- a 6-layer stack of WS2 in AbA CaC AbA CaC AbA BcB stacking, sites lettered from the bottom, anions in capitals: HSE06 on r2SCAN+rVV10 geometries (remark: not checked against measurements) proportion of the conduction-band-edge state localised in layer 5 from the bottom 0.00 %, proportion of the conduction-band-edge state localised in layer 6 from the bottom 0.00 %